| crystal | system | functional | remark | result |
|---|---|---|---|---|
| wurtzite-type Al0.75Y0.25N(0001) capacitor with Ta-terminated TaC(111) electrodes at zero bias | ordered-alloy slab of 8 cation planes, minority cations forming zigzag chains, NaCl-structure TaC strained to fit the slab, abrupt single-domain approximation, interface where the polarization points into the slab | r²SCAN+rVV10 | not checked against measurements; the electrode is strained by up to 6.2% | areal density of contacts from the film's N to the electrode's Ta 10.7 per nm²; shortest length of contacts from the film's N to the electrode's Ta 2.05 Å; mean length of contacts from the film's N to the electrode's Ta 2.09 Å; areal density of contacts from the film's Al to the electrode's Ta 24.2 per nm²; shortest length of contacts from the film's Al to the electrode's Ta 3.16 Å; mean length of contacts from the film's Al to the electrode's Ta 3.25 Å |
| TaC(110)/w-AlN(0001)/TaC(110) heterostructure under short-circuit boundary conditions | 8 cation planes thick, rock-salt TaC strained to fit the film, abrupt single-domain model, at the interface that the polarization points toward | r²SCAN+rVV10 | not checked against measurements; an electrode reconstructed | areal density of contacts from the film's N to the electrode's Ta 1.2 per nm²; shortest length of contacts from the film's N to the electrode's Ta 2.84 Å; mean length of contacts from the film's N to the electrode's Ta 2.84 Å |